solid V(C12H18N)2 (C12H18N has SMILES c1c[cH-]c(CCN2CCCCC2)c1) (molecular crystal, space group P21/c, 2 formula units per primitive cell) was studied in rev-vdW-DF2, where its mean bond length ⟨d(V–C)⟩ equals 2.263 Å, its shortest intermolecular H···H distance equals 2.15 Å, its minimum intermolecular C–H distance equals 2.80 Å and its minimum intermolecular N–H distance equals 2.82 Å.